Computed values

formula & space group & system & functional & remark & result \\
\hline
monoclinic HfO2 & - & La-Zr pair (La_Hf–Zr_Hf), charge 0, spin 1/2, about C1 symmetry, nucleus: Zr with 7 O at 1.97 to 2.27 Å, part of the defect, 3.89 Å from the atom with the most spin & DD-PBE0 on HSE06 geometries & - & quadrupole coupling eQVzz/h of ⁹¹Zr 31.0 MHz; net spin on the atom (in its Voronoi cell) 0.000 electrons \\
a-InGaZnO (In:Ga:Zn = 3:2:1) & - & Ga atom (neighbours O at 1.84, 1.84 and 1.95 Å; H at 1.60 Å; nearest metal Zn at 2.83 Å; 1.6 Å from the defect) at an O vacancy holding one H (charge +1; as H on metal; the missing O was bonded to 1 In, 1 Ga and 2 Zn; nearest metals Ga at 1.9 Å, Zn at 2.3 Å, In at 2.5 Å, Zn at 2.6 Å and Ga at 3.2 Å) & HSE06 ΔSCF on r2SCAN geometries & not checked against measurements; a learned potential made the glass; includes a lasting rearrangement of the glass; without the cell's charged background, about 0.2 eV higher per unit of positive charge & core-level Ga 2p binding-energy shift (relative to its element's mean in the defect-free film) 0.49 eV \\
hexagonal La2O3, clean (0001) surface & - & etch step Cl2(g) → Cl (on 1 La) + Cl (on 2 La and 1 O) (Cl2 breaking its Cl-Cl bond), 1.20 nm² supercell & HSE06-D3(BJ)//r2SCAN+rVV10 & the molecule's bond ends only stretched, and its full parting wasn't followed & theoretical gap of the thin slab with its surface states (with the products adsorbed) 4.28 eV \\
two H on one O site, (2H)_O, in amorphous InGaZnO4 with a low density of 4.75 g/cm³ & - & site mean & DD-PBE0 & a learned potential made the glass; not checked against measurements & transition level below conduction band (+2/0) 0.51 eV \\
a-SiO2 slab with a surface OH concentration of 4.1 per nm² & - & reaction O-H* + O-Mg(EtCp)* → (O)2Mg* + EtCpH (later ligand exchange; following O-H* + Mg(EtCp)2 → O-Mg(EtCp)* + EtCpH; the grafted Mg is bonded to one O and one OH of the surface), 1.45 nm² surface cell & HSE06-D3(BJ)//r2SCAN+rVV10 & one patch of a glass that a learned potential made & theoretical gap of the thin slab with its surface states (before the step) 4.43 eV; highest occupied level of the slab (before the step, relative to vacuum) -6.03 eV; lowest unoccupied level of the slab (before the step, relative to vacuum) -1.61 eV; theoretical gap of the thin slab with its surface states (at the transition state) 5.25 eV; theoretical gap of the thin slab with its surface states (after the step, with any gaseous product gone) 5.42 eV; highest occupied level of the slab (after the step, with any gaseous product gone, relative to vacuum) -8.45 eV \\
the reaction Si2H6* → SiH3SiH2* + H* on Ru(0001) precovered with 5.9 Cl per nm² & - & 1.02 nm² cell & harmonic transition-state theory on RPBE//rev-vdW-DF2 & an adsorbate has partly split & log10 of the backward rate constant in s⁻¹ (300 °C, per site at unit coverages) 8.0 \\
SnF4(001) & - & reaction Sn* + CO(g) → Sn(CO)* at a top Sn atom (originally bonded to 6 F), 1.65 nm² cell & rev-vdW-DF2//r2SCAN+rVV10 & not checked against measurements; a state may be metastable & reaction energy of the ligand's uptake 0.01 eV \\
Au adatom on Ir(100) & - & - & transition-state theory on PBEsol with r2SCAN+rVV10's prefactor & the same calculation in r2SCAN+rVV10 missed its lab check on barriers & rate per path of hopping in the easiest direction (25 °C) 21 s⁻¹; rate per path of hopping in the easiest direction (100 °C) 3300 s⁻¹; rate per path of hopping in the easiest direction (250 °C) 1.1e+06 s⁻¹; rate per path of hopping in the easiest direction (400 °C) 2.6e+07 s⁻¹ \\
elementary step CH3CH2I(ad) → C2H5(ad) + I(ad) on acac-modified Rh(111) (ligand density 1.9 nm⁻²) & - & 1.57 nm² cell, acac: acetylacetonate & RPBE//rev-vdW-DF2 & any barrier to entering the layer is left out & energy of the transition state relative to the gas-phase reactant 0.88 eV \\
wurtzite CdSe & P63mc & Er on Cd's site, with chemical potentials relative to the elements of 0 eV for Er and 0 eV for Cd & r2SCAN+rVV10 with HSE06 band edges + a hydrogenic model with r2SCAN's band mass & the guest's 4f shell is frozen; not checked against measurements & formation energy with Fermi level at valence band top (charge 0) -2.15 eV \\
Cl at the (530)[001] Σ17 symmetric tilt GB in bcc W & - & solute coverage of one atom per 0.88 nm² & DFT-PBEsol & the same calculation in r2SCAN missed its lab check & segregation energy from a substitutional site in bulk W (negative if bound) (most stable site) -2.35 eV \\
bare β-Si3N4 (10-10) surface & - & B atom (bonded to 3 Cl, and to N of the surface) of intact adsorbed BCl3, areal coverage of 0.76 per square nanometer & r2SCAN ΔSCF on r2SCAN+rVV10 geometries & not checked against measurements; at best metastable, as a reacted form is lower; a bond of the surface opens & initial-state part of the B 1s shift (relative to B bonded to 3 Cl in gaseous BCl3) 1.73 eV \\
4H-SiC & P6_3mc, #186 & B-Be pair (B_C–Be_Si), 4H polytype, charge 0, spin 1/2, on the hexagonal site of Si and the quasi-cubic site of C, about Cs symmetry, nucleus: C with 4 Si at 1.89 to 1.90 Å, 2.95 Å from the atom with the most spin, mean of 2 alike & DD-PBE0 on HSE06 geometries & this charge is never the stable one; probably depends on the cell's size & isotropic ¹³C hyperfine coupling a 3.29 MHz; axial ¹³C hyperfine coupling b (A∥ = a + 2b) 3.47 MHz; net spin on the atom (in its Voronoi cell) 0.030 electrons \\
Ge(111), with one H on each top Ge atom, after replacing 7.2 H per nm² by Cl & - & 1.25 nm² cell & r2SCAN+rVV10 & from a provisional projection & mean ICOHP of the intact back bonds to Ge before the modification (surface Ge bonded to 1 Cl of the added atoms) -5.29 eV; mean ICOHP of the intact back bonds to Ge after the modification (surface Ge bonded to 1 Cl of the added atoms) -5.29 eV \\
cubic Y2O3 & - & Ge-vacancy pair (Ge_Y–Va_O), charge +1, on the Y site with 6 O at 2.25 to 2.33 Å, atom: Y with 5 O at 2.19 to 2.28 Å, 2.4 Å from the defect & HSE06 ΔSCF on r2SCAN geometries & such values missed their lab check, which had only other elements & core-level Y 3d binding-energy shift (relative to the same site in the perfect crystal) 0.51 eV; core-level Y 3d binding-energy shift (relative to the mean over Y's sites in the perfect crystal) 0.48 eV \\
Si(111) with a full monolayer of CH3 in on-top sites & - & F atom (in CF2; bonded to C; one of 2 alike) of reacted CF2 (turned into C2H3F2 (with CH3 from the slab, on Si)), areal coverage of 0.87 per square nanometer & PBEsol ΔSCF on r2SCAN+rVV10 geometries & other products may be lower & core-level F 1s binding energy (from the vacuum level of the adsorbate-free surface, calibrated to one measured line) 690.52 eV \\